{"formula": "magnesium cadmium telluride (MgCdTe2)", "sg": "P4/mmm, tetragonal", "xc": "SCAN", "electronic DOS in a window of about ±0.4 eV centered on the Fermi energy [states/eV per atom]": 0.291}